[DD-RSH-CAM] Al₇BN₈ [Cm, monoclinic], Co incorporated on the Al sublattice, ordered compound, not a random alloy, Wyckoff site 4b, 4 × N at d_avg = 1.90 Å: dNN(Co–N) at q = +3 = 1.81 Å, magnitude of the Co displacement from its lattice site for defect charge +3 = 0.17 Å, dNN(Co–N) at q = +2 = 1.84 Å, magnitude of the Co displacement from its lattice site for defect charge +2 = 0.18 Å, dNN(Co–N) at q = 0 = 1.90 Å, magnitude of the Co displacement from its lattice site for defect charge 0 = 0.03 Å